First-principles data

transition-state theory on r2SCAN+rVV10 run on clean (111) facet of Cu, reaction [C8H17S]* + RuO4 → [C8H17S]ORuO3* at a full inhibitor layer of 1-octanethiol (bound by OctSH → C8H17S* + ½ H2; 6.1 per nm²), 1.48 nm² cell, gas at 10 Pa (remark: not checked against measurements; from a constrained structure, not a true saddle; the top may be a constrained point on the way into the layer; with estimated vibrations) finished: log10(ν / s⁻¹) of the reaction out of the adsorbed state at 250 °C = 12.1, log10 k_fwd (k_fwd in s⁻¹, adsorbed reactant) at 250 °C = -8.5